[r2SCAN meta-GGA] SrY(BO3)2 [C2/c]: volume per atom = 12.6 Å³ per atom
[r2SCAN meta-GGA] Sc2PtAlS [P4/nmm]: reflectance at 450 nm = 37 %, reflectance at 550 nm = 40 %, reflectance at 633 nm = 52 %, reflectance at 650 nm = 54 %
[r2SCAN meta-GGA] CoPd2Al2 [Cmmm]: net magnetic moment μ = 0.00 μB per atom
[r2SCAN meta-GGA] La4PtGa3 [Pmm2]: imaginary dielectric function ε_2 (interband only) at 0.5 eV = 68, imaginary dielectric function ε_2 (interband only) at 0.75 eV = 55, imaginary dielectric function ε_2 (interband only) at 1 eV = 35, imaginary dielectric function ε_2 (interband only) at 1.25 eV = 28, imaginary dielectric function ε_2 (interband only) at 1.5 eV = 23, imaginary dielectric function ε_2 (interband only) at 2 eV = 20
[HSE06 hybrid DFT] MgPd6Te [P4/mmm]: calculated energy gap = 0.00 eV
[r2SCAN meta-GGA] Hf3ZrAl8 [P3m1]: plasma frequency ω_p = 2.07 eV, root-mean-square Fermi velocity = 2.99 ×10⁵ m/s, resistivity–mean free path product (ρλ) = 42.1 ×10⁻¹⁶ Ω m², lowest plasma frequency ω_p = 1.97 eV, largest principal value of ω_p = 2.26 eV, resistivity–mean free path product along the best axis = 41.5 ×10⁻¹⁶ Ω m²
[r2SCAN with spin–orbit coupling] NaAcPo2 [R-3m]: SOC-induced valence-band spin splitting = 0.00 meV, valence-band spin-splitting strength α_v = 0.00 eV Å, spin-splitting energy ΔE (CB) = 0.00 meV, conduction-band spin-splitting constant α = 0.00 eV Å
[r2SCAN meta-GGA] NpRu2Si2 [I4/mmm]: reflectance at 450 nm = 43 %, reflectance at 550 nm = 49 %, reflectance at 633 nm = 49 %, reflectance at 650 nm = 49 %
[r2SCAN meta-GGA] SrPt2In2 [P21/m]: imaginary dielectric function ε_2 (interband only) at 3 eV = 7.2, imaginary dielectric function ε_2 (interband only) at 5 eV = 4.7
[r2SCAN meta-GGA] BaAu3In4 [P4/mmm]: imaginary dielectric function ε_2 (interband only) at 0.5 eV = 38, imaginary dielectric function ε_2 (interband only) at 0.75 eV = 43, imaginary dielectric function ε_2 (interband only) at 1 eV = 35, imaginary dielectric function ε_2 (interband only) at 1.25 eV = 35, imaginary dielectric function ε_2 (interband only) at 1.5 eV = 24, imaginary dielectric function ε_2 (interband only) at 2 eV = 17
[r2SCAN meta-GGA] Y3ScAs4 [P2/c]: Y 4d partial density of states at the Fermi level per eV per Y atom = 0.088, Sc 3d partial density of states at the Fermi level per eV per Sc atom = 0.087, As 4s partial density of states at the Fermi level per eV per As atom = 0.00, As 4p partial density of states at the Fermi level per eV per As atom = 0.068
[r2SCAN meta-GGA] CoCu [R-3m]: real part of the dielectric function at 633 nm = -15, imaginary part of the relative permittivity at 633 nm = 20
[r2SCAN meta-GGA] FeCoRh6 [P4/mmm]: DOS at the Fermi level = 0.82 per eV per atom
[r2SCAN+U] K2BaPuBr8 [P2/m]: calculated smallest valence-to-conduction band separation at the same k-point = 0.46 eV, calculated energy gap including spin-orbit interaction = 0.46 eV
[r2SCAN+U] TiVO3 [R3c]: logarithmic volume derivative of the magnetic moment = 0.54, K = 195 GPa
[r2SCAN shifted to the HSE06 gap with spin–orbit coupling] Pb7Br2F12 [P-6]: long-wavelength limit of the optical refractive index n_∞ = 2.01, high-frequency dielectric constant = 4.05, index of refraction n for 589 nm light = 2.07, zero-frequency electronic birefringence Δn(0) = 0.040, refractive-index anisotropy at 589 nm = 0.047, V_d = 24